DFT results

r2SCAN+rVV10 gives the (10-10) surface of Ru3Ir2Co (P-3m1) (4.6 Å film) a magnetic moment per atom of 0.6 μB per atom.

r2SCAN meta-GGA predicts that As4Cd2GeSn (I-4, no. 82) has a cell volume per atom of 27 Å^3/atom.

MACE-MPA-0 (machine-learned potential) gives B4TiV3 (Cm, no. 8) a cell volume per atom of 9 Å^3/atom.

rMS-RPBEl predicts that Br_C in rock-salt CZr (Fm-3m, no. 225) (1/16 substitution) (remark: doubtful: it includes the strain energy of another functional's geometry) has a substitution energy of 2.2 eV.

r2SCAN+rVV10 predicts that a neutral Ni vacancy (next to 2 Co, 3 Ni and 6 Si) in Co3Ni3Si4 (Pmm2) (30-atom cell, from the pure elements) (remark: doubtful: it includes the strain energy of another functional's geometry) has a ΔEf of 1.7 eV.

vdW-DF3-opt2 gives AuLi2Sn3Sr3 (R32, no. 155) a density of electronic states g(E) within roughly 0.4 eV on either side of the Fermi level of 0.340 states/eV per atom.

HSE06 hybrid DFT gives Mg6SSe2Te3 (C2/m, no. 12) a computed band-gap energy of 1.7 eV.

DFT-LDA gives Zr_Ta in MoP3TaW (R3, no. 146) (1/4 substitution) (remark: doubtful: it includes the strain energy of another functional's geometry) a substitution energy of -0.6 eV.

r2SCAN meta-GGA predicts that ZnSnGe2O7 (C2) has a lattice parameter along the a axis of 6.652 angstrom, a b of 8.485 angstrom and a c-axis length of 4.922 angstrom.

HISS+SOC gives a slab cut parallel to the (0001) plane of Ca (approximately 13 Å thick, with Cd on the outermost Ca sites) a vacuum work function of 3.5 eV.

HSE12 predicts that the F6LiRbSn (11-20) surface (P312, no. 149) (8.1 Å slab) (remark: doubtful: it includes the strain energy of another functional's geometry) has a surface energy γ of 0.7 J/m^2.

PET-OMat-S (machine-learned potential) predicts that FeMnSnTa (F-43m, no. 216) has an arithmetic mean of the Voigt and Reuss shear moduli of 114.6 GPa, a modulus of elasticity (Hill average) of 292.4 GPa, an elastic tensor component C11 of 362.7 GPa, an elastic tensor component C12 of 143.9 GPa, an elastic tensor component C44 of 118.3 GPa and a Hill-averaged Poisson ratio of 0.275.

r2SCAN+SOC gives a sheet of PtTa2S4Se2 (C2/m) (1 layer) (remark: doubtful: it includes the strain energy of another functional's geometry) a heat of formation of -0.9 eV atom⁻¹.

vdW-DF-C09 predicts that Ge2Mn9Si (P-3m1, no. 164) (remark: doubtful: it includes the strain energy of another functional's geometry) has a mixing energy relative to Mn3Ge and Mn3Si in the Pm-3m structure of 33.73 meV atom⁻¹.

r2SCAN+D3(BJ) predicts that an isolated sheet of Pt3S3Se5V (Cm, no. 8) (2 monolayers) (remark: doubtful) has an EA of 5.2 eV.

r2SCAN meta-GGA predicts that Hf4Co2Ni2SiGe7 (Cm) has a computed band-gap energy of 0.0 eV.

DFT (PBEsol) predicts that the Cu4La5Zn (110) surface (P4/mmm, no. 123) (10.2 Å slab) has a density of electronic states g(E) within roughly 0.2 eV on either side of the Fermi level of 1.074 states/eV per atom.

DFT-LDA gives neutral V_Bi in Bi2Po2Se (R-3m, no. 166) (calculated in a cell of 35 atoms) (remark: doubtful) a total spin magnetic moment of the cell of 0.423 Bohr magnetons and a largest atomic spin magnetic moment of 0.095 Bohr magnetons.

DFT (PBEsol) gives BaCo2F6 (P-31m, no. 162) a cell volume per atom of 15 Å^3/atom.

DFT (PBEsol) gives Ti substituting for Zr in MgSc2Zr (P4/mmm) (1 in 8) a density of electronic states g(E) within roughly 0.4 eV on either side of the Fermi level of 1.100 states/eV per atom.

r2SCAN meta-GGA predicts that Tl_In in FeInPd6 (P4/mmm, no. 123) (1/4 substitution) has a substitution energy of 1.0 eV.

r2SCAN meta-GGA predicts that BaO6SnSrTi (F-43m, no. 216) has a heat of formation of -3.0 eV atom⁻¹.

v2-sregTM gives neutral Vac_C (site 2 of 2) in C3V4 (Cmmm, no. 65) (calculated in a cell of 28 atoms) a density of electronic states g(E) within roughly 0.4 eV on either side of the Fermi level of 0.643 states/eV per atom.

r2SCAN+D3(BJ)-ATM predicts that neutral V_S (site 3 of 3) in S5TeZn6 (C2, no. 5) (36-atom simulation cell, with respect to the elemental phases) has a ΔEf of 3.9 eV.